Calculated properties

With r²SCAN, we obtain for the (11$\bar{2}$0) Nb$_3$ZrCN$_3$ surface (P3m1) (6.1 Å thick film) an E$_{surf}$ of 2.7 J/m2.
With HSE03, we obtain for a (0001)-oriented surface of Ta-Co compound TaCo$_3$ (P6$_3$/mmc) (8.2 Å thick film) a magnetic moment of 0.6 μB/atom.